Simulation summary

PtCu4 in R-3m
functional: MEAM (force field)
polycrystalline shear modulus in the Voigt-Reuss-Hill approximation: 51.75 GPa
modulus of elasticity (Hill average): 140.7 GPa
C<sub>11</sub>: 274.0 GPa
C<sub>12</sub>: 139.0 GPa
C<sub>13</sub>: 118.5 GPa
C<sub>33</sub>: 219.2 GPa